Calculated properties

At the LAK on r²SCAN geometries level, an In atom (neighbours O at 2.07, 2.13, 2.13, 2.14 and 2.20 Å; nearest metal In at 3.21 Å; 2.72 Å from the defect) at an O vacancy with one H 2.6 Å away (charge 0; as H on metal; the missing O was bonded to 4 In; the metals nearest to the vacant site are In at 2.1 Å, In at 2.2 Å, In at 2.6 Å, In at 2.7 Å and Ga at 3.6 Å) in amorphous InGaZnO4 of low density (5.53 g/cm³) (remark: a learned potential made the glass; this form is never the stable one in HSE06) shows an integrated s spin density within the atom's PAW sphere of -0.001 electrons, an on-site p spin magnetisation within the PAW radius of -0.001 electrons and a d spin density integrated over the atom's PAW sphere of 0.000 electrons.